First-principles data

| formula | space group | functional | remark | enthalpy of formation [eV/atom] |
|---|---|---|---|---|
| tetragonal AuIn₈ | I4/mmm | MS-B86bl | doubtful: it includes the strain energy of another functional's geometry | 0.0 |